DFT results

HSE run on O vacancy plus N close to the interface between Al2O3 and the cation-terminated (001) face of In0.5Ga0.5As, distance into In0.5Ga0.5As from interface 1: 0.1 Å (upper cation-terminated (001) face of In0.5Ga0.5As, Al2O3 overlayer) (remark: one site in one model; includes a wider rearrangement of the stack; this method missed its lab check) finished: transition level above valence band of In0.5Ga0.5As (+1/-1) = 0.43 eV